DFT results

Crystal & Space group & Method & Result \\
\hline
CuSb2Te2Tl3 & P-4m2, tetragonal & PET-OMAD-S (machine-learned potential) & formation enthalpy 0.05 eV atom⁻¹ \\
Hf3Se8W & P-6m2, hexagonal & r2SCAN+rVV10 & density 7.787 g/cm³; average nearest-neighbour interatomic distance 2.645 Å; a-axis lattice constant 3.567 Å; lattice parameter c 26.15 Å; average Se-site bond length (3 nearest neighbors) 2.645 Å \\